Calculated properties

* Ga4PAs2Sb in Amm2, neutral Sb vacancy, 32-atom cell: r2SCAN+D3(BJ) net spin magnetic moment per cell 0.926 Bohr magnetons
* Cl6LuNa3 in R-3, No. 148, neutral Cl_i, supercell of 30 atoms: optPBE-vdW net spin magnetic moment per cell 1 Bohr magnetons, maximum atom-resolved spin moment 0.357 Bohr magnetons
* Mg6S5Se in C2/m, No. 12, As_S (site 2 of 3), 1 out of 20: DSH net spin magnetic moment per cell 1 Bohr magnetons, maximum atom-resolved spin moment 0.428 Bohr magnetons
* SrSiO3 in Pm-3m, Ir substituting for Sr, 1 in 8: TASK net spin magnetic moment per cell 3 Bohr magnetons, maximum atom-resolved spin moment 2.502 Bohr magnetons
* CrF6InSc in C2, No. 5, neutral F_i, supercell of 27 atoms: optPBE-vdW net spin magnetic moment per cell 11 Bohr magnetons, maximum atom-resolved spin moment 3.660 Bohr magnetons
* cubic Hf3N4 in I-43d, No. 220, neutral N_i, supercell of 28 atoms: LDA net spin magnetic moment per cell 0.988 Bohr magnetons, maximum atom-resolved spin moment 0.141 Bohr magnetons
* 2H-BaNiO3 in P63/mmc, Si substituting for O, 1 in 18: PBEsol net spin magnetic moment per cell 4 Bohr magnetons, maximum atom-resolved spin moment 0.612 Bohr magnetons
* GdOSn in P4/nmm, No. 129, Cl_O, 1 out of 8: r2SCAN (remark: doubtful) net spin magnetic moment per cell 55.97 Bohr magnetons